DFT results

* Sc3HfHgB7 in P-31m: r2SCAN total magnetic moment per atom 0.00 μB/atom
* (001) monoclinic HgCu2SiSeS3 surface in Cm, #8: r2SCAN E_surf 0.34 J m-2
* triclinic Y7H2O7F5 in P-1, #2: r2SCAN+U ΔSCF, scaled to measurement estimated E_abs (Ce³⁺, lowest 4f→5d) 2.74 eV
* triclinic GaMg4AgY3K3Se3S9 in P1, #1, P-for-S substitution (P_{S}): the study of a defect (r2SCAN, against HSE06's band edges) formation energy of the defect with the Fermi level at mid-gap, under growth conditions that favour it 2.16 eV
* monoclinic ThBi24Pb3Te12Se12S4 in Cm, #8: r2SCAN+rVV10 ρ 7.90 g/cm³, decomposition energy (negative if stable) 49 meV/atom
* RhSn10Ge4SbO32 in Fmmm: r2SCAN modulus of rigidity (G) 102 GPa, Young's modulus (Y) 264 GPa
* Cs2CuAsSe4 in I-4: an optimally tuned hybrid (PBE-based, with a spin-orbit correction) excess of the minimum direct energy gap over E_g as predicted by the optimally tuned hybrid 0.01 eV
* (0001) rhombohedral Sn4SbTe2 surface in R-3m, #166: r2SCAN E_surf 0.05 J m-2
* hexagonal Mg5CaN4 in P6_3/mmc, #194: r2SCAN modulus of rigidity (G) 33 GPa, Young's modulus (Y) 90 GPa
* triclinic GeV2O6 in P-1, #2: r2SCAN+U modulus of rigidity (G) 70 GPa, Young's modulus (Y) 182 GPa
* rhombohedral CaH3IO6 in R3, #146: r2SCAN+rVV10 ΔH_f -1.22 eV per atom
* monoclinic Sn11Ni11Nb9 in C2, #5, interstitial H atom (H_{i}): r2SCAN interstitial hydrogen binding energy -0.68 eV, ΔV_rel(H_i) 2.7 Å3, net cell magnetic moment change ΔM for one added H atom 0.00 μ_B
* orthorhombic HfCuKS3 in Cmcm, #63: r2SCAN total magnetic moment per atom 0.00 μB/atom
* (110) clinopyroxene calcium magnesium metasilicate surface: r2SCAN E_surf 1.06 J m-2
* monoclinic AlCsSi3P4 in P2_1/m, #11: G₀W₀@r2SCAN calculated G0W0 band gap 2.44 eV
* half-Heusler CoNbGe: r2SCAN ρ 8.18 g/cm³, decomposition energy (negative if stable) -186 meV/atom, cohesive energy 5.51 eV per atom